Computed values

The band of the umbrella of CH3 bonded to Si (2 modes per cell) at the reacting site after the step O-H* + SiMe3(NC4H8) → O-SiMe2(NC4H8)* + CH4 on OH-terminated α-cristobalite SiO2(101) with 4.9 single Si-OH groups per nm² (slab model with a cell area of 1.6 nm²) was studied in rev-vdW-DF2 (remark: not checked against measurements; the product may have lower forms), where its IR intensity per cell from the dynamic dipole normal to the surface equals 19 km/mol.